Calculated properties

rev-vdW-DF2 run on adsorbed SiI2N(CH3)2 on Si-terminated tetragonal WSi2(112) finished: maximum Si-I bond length within the adsorbate = 2.65 Å
rev-vdW-DF2 run on 3-atom Cu cluster adsorbed on Cl-passivated Si(100)-2×1, one Cl bonded to every dimer atom, lowest form found, unreacted with the surface (remark: the same calculation in r2SCAN+rVV10 missed its lab check; an atom lies within the surface; rests on an intact structure that is metastable against reacting with the surface; the flat form isn't level) finished: energy gain per atom on clustering of isolated adatoms (positive if clustering is favorable) = 0.55 eV, E_(N−1) + E1 − EN (adsorbed clusters and isolated adatom) = 0.85 eV, ΔE per atom relative to bulk metal = 1.29 eV, cluster binding energy per atom with respect to atoms in vacuum (> 0 if bound) = 2.30 eV
DFT (r2SCAN) run on AlN (wurtzite), Lu content 16.7% of cation sites, (0001) film at +2% biaxial strain, one quasi-random Al40Lu8N48 cell (remark: not checked against measurements) finished: ε11^S (static, ⊥ c) = 8.97, static relative permittivity εr along c at constant strain = 11.51
r2SCAN+rVV10 run on polar orthorhombic (Pca21) Hf0.5Zr0.5O2 with Ge on 6.25% of the cation sites, clamped to the polar phase's (001) plane at -1% biaxial strain, in its own lowest orientation, one quasi-random Hf15Zr15Ge2O64 cell finished: mean Bader charge on Ge atoms = 2.52 e, mean Bader charge on Hf atoms = 2.73 e, mean Bader charge on Zr atoms = 2.69 e, mean Bader charge on O atoms = -1.35 e
ωB97M-V//ωB97X-D3(BJ) run on the gas-phase ion-pair formation e⁻ + SiHFClBr → SiHClBr⁺ + F⁻ + e⁻ (remark: not checked against measurements) finished: thermochemical threshold at 0 K = 10.87 eV
ωB97X-D3(BJ) run on gas-phase reaction Si(CH3)3(NHSi(CH3)3) + Si(CH3)(OSiH3)3 → Si(CH3)4 + Si(CH3)3(NHSi(OSiH3)3), second reactant: a molecular model of a methyl; surface modeled: a low-k organosilicate finished: singlet TS entropy relative to isolated reactants (T = 298 K, p = 1 bar) = -270.0 J/(mol K), change in zero-point energy on going from the free reactants to the singlet transition state = 16.7 kJ mol⁻¹
optB88-vdW//r2SCAN+rVV10 run on bare W(110), reaction [S]* + Hf(NMe2)4 → NMe2* + [S]Hf(NMe2)3* (Hf(NMe2)4 = tetrakis(dimethylamido)hafnium) at a full inhibitor layer of benzenethiol (bound by PhSH → C6H5* + S* + ½ H2; 2.0 per nm²), 1.48 nm² cell (remark: not checked against measurements) finished: energy of the adsorbed products relative to the separated reactants = -0.27 eV, energy of the separated products relative to the separated reactants = 3.11 eV
r2SCAN with HSE06 band edges + a hydrogenic model with r2SCAN's band mass run on GeSi3 (P-4m2), Be on Ge's site, an ordered alloy (remark: this method missed its lab check) finished: (0/−) defect level above the top of the valence band = 0.03 eV, (0/−) defect level below the bottom of the conduction band = 0.90 eV, (−/2−) defect level above the top of the valence band = 0.11 eV, (−/2−) defect level below the bottom of the conduction band = 0.81 eV